We ran CCSD(T)//ωB97X-D3(BJ) on the dissociative (e, 2e) ionisation of an isolated Ga(allyl) molecule into a singly charged gallium cation and neutral allyl (remark: not checked against measurements) and found that its 0 K thermochemical threshold energy is 8.25 eV.